crystal & space group & theory & remark & formation energy from the elements [eV per atom] \\
\hline
cubic Ba2ZrTiO6 & Fm-3m & DFT-PBEsol & - & -3.29 \\
hexagonal titanium orthosilicate & P-6m2 & DFT-r2SCAN & doubtful: it includes the strain energy of another functional's geometry & -3.12 \\
ZrTiS4 & P21/m & DFT-PBEsol & - & -1.43 \\
trigonal Sn3SSe5 & P3m1 & DFT-PBEsol & doubtful: it includes the strain energy of another functional's geometry & -0.32 \\